Calculated properties

r2SCAN gives an O atom (of a hydroxyl; neighbours Zn at 2.03 Å (which has 4 O), Zn at 2.09 Å (4 O), In at 2.15 Å (5 O); H at 0.980 Å; 0.98 Å from the defect) at interstitial H (charge +1; as a hydroxyl; nearest metals Zn at 2.4 Å, In at 2.5 Å, Zn at 2.8 Å, Zn at 2.9 Å and Ga at 3.2 Å) in amorphous InGaZnO4 of low density (4.75 g/cm³) (remark: not checked against measurements; a learned potential made the glass; includes a lasting rearrangement of the glass; without the cell's charged background, about 0.2 eV higher per unit of positive charge; with the core hole its sign may differ) a ΔEB(O 1s, initial state) with respect to the pristine-film O average of 0.74 eV and an initial-state contribution to the O 1s binding energy shift, referenced to the same atom with no defect present of 1.04 eV.